crystal; space group; system; method; remark; result
sulvanite Cu3NbS4; P-43m; holes; r2SCAN+SOC; -; "Seebeck coefficient at 300 K (doping 1e+18 per cm³) 568 μV/K; Seebeck coefficient at 300 K (doping 1e+19 per cm³) 374 μV/K; Seebeck coefficient at 300 K (doping 1e+20 per cm³) 205 μV/K; Seebeck coefficient at 300 K (doping 1e+21 per cm³) 78 μV/K"
Ca3(BO3)2; R-3c; holes; r2SCAN+SOC; -; "Seebeck coefficient at 300 K (doping 1e+18 per cm³) 665 μV/K; Seebeck coefficient at 300 K (doping 1e+19 per cm³) 466 μV/K; Seebeck coefficient at 300 K (doping 1e+20 per cm³) 270 μV/K; Seebeck coefficient at 300 K (doping 1e+21 per cm³) 96 μV/K"
Nb₂S₉; No. 2; -; r2SCAN+rVV10; -; "vibrational free energy (50 K) 48 meV/atom; vibrational free energy (100 K) 45 meV/atom; vibrational free energy (200 K) 31 meV/atom; vibrational free energy (298 K) 9 meV/atom; vibrational free energy (600 K) -100 meV/atom; vibrational free energy (1000 K) -302 meV/atom"
Nd₃Si₂S₈I; No. 15; at 300 K; DFT (r2SCAN); -; "median free path (heat carriers) 22 nm; median speed (heat carriers) 2.2 km/s; median lifetime (heat carriers) 8.8 ps"
In₆Sr₂BaO₁₂; No. 174; -; DFT (r2SCAN); -; spontaneous polarisation 0.0 μC/cm²
LiB₆C; No. 38; -; DFT (r2SCAN); -; "vibrational free energy (50 K) 130 meV/atom; vibrational free energy (100 K) 130 meV/atom; vibrational free energy (200 K) 129 meV/atom; vibrational free energy (298 K) 124 meV/atom; vibrational free energy (600 K) 88 meV/atom; vibrational free energy (1000 K) -7 meV/atom"
Sn4GeSe5; I4; -; r2SCAN+SOC; The undoped crystal's own electrons and holes change the coefficient by 10 μV/K or more up to 10¹⁹ per cm³ at 600 K and up to 10²⁰ at 900 K, and the second set's often at heavier doping and lower temperature too. Those values hang on the gap, and on giving electrons and holes the same relaxation time. r2SCAN usually makes a gap too narrow. HSE06 gives these bands a gap of 0.34 eV; "undoped conductivity over relaxation time (a, 300 K) 0.033 ×10¹⁸ per Ω m s; undoped conductivity over relaxation time (a, 600 K) 1.2 ×10¹⁸ per Ω m s; undoped conductivity over relaxation time (a, 900 K) 4.9 ×10¹⁸ per Ω m s; undoped conductivity over relaxation time (c, 300 K) 0.021 ×10¹⁸ per Ω m s; undoped conductivity over relaxation time (c, 600 K) 0.73 ×10¹⁸ per Ω m s; undoped conductivity over relaxation time (c, 900 K) 3.1 ×10¹⁸ per Ω m s"
Ca3GeO; Pnma; electrons; HSE06+SOC; -; "Seebeck coefficient at 600 K (doping 1e+18 per cm³) -468 μV/K; Seebeck coefficient at 600 K (doping 1e+19 per cm³) -276 μV/K; Seebeck coefficient at 600 K (doping 1e+20 per cm³) -116 μV/K"